First-principles data

When ZrO₂ (polar orthorhombic Pca2₁) doped with Sr on 6.25% of the cation sublattice and charge-balanced by vacancies on 3.12% of O sites (stress-free, one Zr₃₀Sr₂O₆₂ SQS, homogeneous ferroelectric reversal, oxygen shifting across the cation planes via the Pbcm phase) is calculated with r²SCAN+rVV10 (remark: not checked against measurements), the energy barrier to polarisation reversal, ΔE_b is 117.9 meV per formula unit, the energy of the switched state relative to the initial state, with the dopant sites unchanged is 0.1 meV per formula unit and the P_s = ΔP/2 along the c axis is 62.3 μC/cm2.
We ran PBEsol on orthorhombic Pca2₁ Hf₀.₇₅Zr₀.₂₅O₂ (fully relaxed at zero stress, one Hf₂₄Zr₈O₆₄ special quasirandom structure, uniform switching path that exchanges the polar and spacer layers) (remark: not checked against measurements; another path to the same state is lower) and found that its energy barrier to polarisation reversal, ΔE_b is 93.0 meV per formula unit.
When orthorhombic Pca2₁ ZrO₂ (stress-free, uniform polarization reversal with oxygen crossing the cation planes, through Pbcm) is calculated with RPA@r²SCAN on r²SCAN+rVV10 geometries (remark: not checked against measurements), the energy barrier to polarisation reversal, ΔE_b is 144.0 meV per formula unit.
When wurtzite AlN containing 33.3 at.% indium relative to total cations ((0001) film biaxially strained by -3%, one Al₃₂In₁₆N₄₈ SQS, P reversal in 48 f.u., lowest path found, path unconstrained) is calculated with PBEsol (remark: not checked against measurements), the energy barrier to polarisation reversal, ΔE_b is 99.3 meV per formula unit.
We ran HSE06 on r²SCAN+rVV10 geometries on HfO₂ (polar orthorhombic Pca2₁) doped with Ca on 3.12% of the cation sublattice and charge-balanced by vacancies on 1.56% of O sites ((001) film, +1% biaxial strain, Hf₃₁CaO₆₃ SQS cell, homogeneous polarization switching with polar and spacer layers interchanged) (remark: not checked against measurements; may be too low, as this method's own top may lie elsewhere) and found that its energy barrier to polarisation reversal, ΔE_b is 21.2 meV per formula unit.
We ran r²SCAN on polar o-ZrO₂ co-doped on the cation sublattice with Sc (3.12%) and Ta (3.12%) (zero stress, single Zr₃₀ScTaO₆₄ SQS, homogeneous polarization switching via the tetragonal phase) (remark: not checked against measurements) and found that its energy barrier to polarisation reversal, ΔE_b is 41.4 meV per formula unit, its energy of the switched state relative to the initial state, with the dopant sites unchanged is -0.3 meV per formula unit and its P_s = ΔP/2 along the c axis is 51.6 μC/cm2.
When polar o-ZrO₂ co-doped on the cation sublattice with La (6.25%) and Ta (6.25%) (0 GPa, one Zr₂₈La₂Ta₂O₆₄ quasirandom supercell, lowest of the unconstrained ferroelectric switching paths found, 32 formula units) is calculated with r²SCAN (remark: not checked against measurements; its saddle is one of uniform reversal), the energy barrier to polarisation reversal, ΔE_b is 20.7 meV per formula unit.
We ran r²SCAN+rVV10 on polar o-HfO₂ co-doped on the cation sublattice with Y (3.12%) and Nb (3.12%) (stress-free, one Hf₃₀YNbO₆₄ SQS, homogeneous ferroelectric reversal, oxygen shifting across the cation planes via the Pbcm phase) (remark: not checked against measurements) and found that its energy barrier to polarisation reversal, ΔE_b is 162.5 meV per formula unit, its energy of the switched state relative to the initial state, with the dopant sites unchanged is 0.4 meV per formula unit and its P_s = ΔP/2 along the c axis is 68.0 μC/cm2.
We ran r²SCAN+rVV10 on Hf₀.₅Zr₀.₅O₂ (polar orthorhombic Pca2₁) doped with Gd on 6.25% of the cation sublattice and charge-balanced by vacancies on 1.56% of O sites (zero stress, single Hf₁₅Zr₁₅Gd₂O₆₃ SQS, homogeneous polarization switching via the tetragonal phase) (remark: not checked against measurements; the tetragonal structure is distorted) and found that its energy barrier to polarisation reversal, ΔE_b is 50.4 meV per formula unit, its energy of the switched state relative to the initial state, with the dopant sites unchanged is 21.9 meV per formula unit and its P_s = ΔP/2 along the c axis is 48.7 μC/cm2.
We ran r²SCAN on polar o-HfO₂ co-doped on the cation sublattice with Sc (12.5%) and Ta (12.5%) (stress-free, one Hf₂₄Sc₄Ta₄O₆₄ SQS, homogeneous ferroelectric reversal, oxygen shifting across the cation planes via the Pbcm phase) (remark: not checked against measurements) and found that its energy barrier to polarisation reversal, ΔE_b is 167.9 meV per formula unit, its energy of the switched state relative to the initial state, with the dopant sites unchanged is 1.0 meV per formula unit and its P_s = ΔP/2 along the c axis is 69.9 μC/cm2.
We ran r²SCAN+rVV10 on polar orthorhombic (Pca21) Hf₀.₅Zr₀.₅O₂ with Nb on 12.5% of the cation sites and N on 6.25% of the anion sites (fully relaxed at zero stress, one Hf₁₄Zr₁₄Nb₄O₆₀N₄ special quasirandom structure, uniform switching path that exchanges the polar and spacer layers) (remark: not checked against measurements; another path to the same state is lower) and found that its energy barrier to polarisation reversal, ΔE_b is 95.8 meV per formula unit.
We ran PBEsol on w-GaN with 18.8% Zr and 6.25% compensating vacancies on the cation sublattice (0 GPa, one Ga₃₆Zr₉N₄₈ quasirandom supercell, lowest of the unconstrained ferroelectric switching paths found, 48 formula units) (remark: not checked against measurements) and found that its energy barrier to polarisation reversal, ΔE_b is 73.8 meV per formula unit.
When polar orthorhombic (Pca21) HfO2 with Sr on 3.12% of the cation sites and compensating vacancies on 1.56% of the O sites ((111) film at 0% biaxial strain, one quasi-random Hf31SrO63 cell, uniform polarization reversal with the polar and spacer layers swapping roles) is calculated with HSE06 on r²SCAN+rVV10 geometries (remark: not checked against measurements; may be too low, as this method's own top may lie elsewhere; another path to the same state is lower), the energy barrier to polarisation reversal, ΔE_b is 61.0 meV per formula unit.
When wurtzite GaN containing 41.7 at.% scandium relative to total cations ((0001) film biaxially strained by +3%, one Ga₂₈Sc₂₀N₄₈ SQS, P reversal in 48 f.u., lowest path found, path unconstrained) is calculated with PBEsol (remark: not checked against measurements), the energy barrier to polarisation reversal, ΔE_b is 46.3 meV per formula unit.
We ran PBEsol on polar o-ZrO₂ co-doped on the cation sublattice with In (6.25%) and Ta (6.25%) (0 GPa, one Zr₂₈In₂Ta₂O₆₄ quasirandom supercell, lowest of the unconstrained ferroelectric switching paths found, 32 formula units) (remark: not checked against measurements) and found that its energy barrier to polarisation reversal, ΔE_b is 37.9 meV per formula unit.
We ran r²SCAN on polar o-ZrO₂ co-doped on the cation sublattice with Lu (6.25%) and Nb (6.25%) (0 GPa, one Zr₂₈Lu₂Nb₂O₆₄ quasirandom supercell, lowest of the unconstrained ferroelectric switching paths found, 32 formula units) (remark: not checked against measurements; its saddle is one of uniform reversal) and found that its energy barrier to polarisation reversal, ΔE_b is 31.4 meV per formula unit.